Calculated properties

* PdH in Fm-3m: PBEsol with the coupling to phonons linear specific heat coefficient 3.06 mJ/(mol K²)
* HfTaNb4 in P-3m1: PBEsol with the coupling to phonons linear specific heat coefficient 48.33 mJ/(mol K²)
* LaMgAg in P-62m: PBEsol with the coupling to phonons linear specific heat coefficient 11.91 mJ/(mol K²)
* tetragonal SnP: PBEsol with the coupling to phonons linear specific heat coefficient 1.62 mJ/(mol K²)